Computed values

| Formula | System | Functional | Remark | c-axis longitudinal speed of sound under open-circuit conditions [km s⁻¹] |
|---|---|---|---|---|
| Be-doped wurtzite Al0.67Sc0.33N with 12.5% cation substitution and compensating N vacancies on 4.17% of N sites | cell and ions relaxed to zero stress, single Al26Sc16Be6N46 SQS cell | hybrid DFT (HSE06) | - | 8.48 |
| wurtzite ZnO co-doped with Li (4.17% of cation sites) and Sc (4.17% of cation sites) | cell and ions relaxed to zero stress, single Zn44Li2Sc2O48 SQS cell | DFT (PBEsol) | not checked against measurements | 6.23 |
| wurtzite-structure ZnO with 8.33% of its cation sites occupied by Ca | cell and ions relaxed to zero stress, single Zn44Ca4O48 SQS cell | r²SCAN+rVV10 | not checked against measurements | 6.23 |
| wurtzite-structure AlN with 33.3% of its cation sites occupied by Y | (0001) film, equibiaxial strain -1%, one SQS realization, cell contents Al32Y16N48 | r²SCAN+rVV10 | not checked against measurements | 8.10 |
| wurtzite Al0.75Sc0.25N with Ca on 8.33% of the cation sites and Ti on 8.33% of the cation sites | stress-free, one quasi-random Al28Sc12Ti4Ca4N48 cell | DFT (PBEsol) | - | 8.19 |
| wurtzite AlN co-doped with Ca (25% of cation sites) and Ti (25% of cation sites) | cell and ions relaxed to zero stress, single Al24Ca12Ti12N48 SQS cell | hybrid DFT (HSE06) | - | 8.18 |
| wurtzite-structure GaN with 4.17% of its cation sites occupied by Gd | cell and ions relaxed to zero stress, single Ga46Gd2N48 SQS cell | DFT (PBEsol) | not checked against measurements | 7.54 |
| wurtzite-structure GaN with 16.7% of its cation sites occupied by Nd | cell and ions relaxed to zero stress, single Ga40Nd8N48 SQS cell | DFT (LDA) | not checked against measurements | 6.79 |
| wurtzite-structure ZnS with 16.7% of its cation sites occupied by Ca | cell and ions relaxed to zero stress, single Zn40Ca8S48 SQS cell | r²SCAN+rVV10 | not checked against measurements | 4.95 |
| wurtzite Al0.67Sc0.33N:Hf with 18.8% cation-site substitution and 6.25% of cation sites vacant for charge compensation | cell and ions relaxed to zero stress, single Al20Sc16Hf9N48 SQS cell | DFT (r2SCAN) | - | 6.58 |
| wurtzite-structure AlN with 8.33% of its cation sites occupied by Gd | (0001) film, equibiaxial strain -1%, one SQS realization, cell contents Al44Gd4N48 | r²SCAN+rVV10 | not checked against measurements | 9.76 |
| wurtzite-structure ZnO with 58.3% of its cation sites occupied by Mg | cell and ions relaxed to zero stress, single Mg28Zn20O48 SQS cell | DFT (LDA) | not checked against measurements | 7.18 |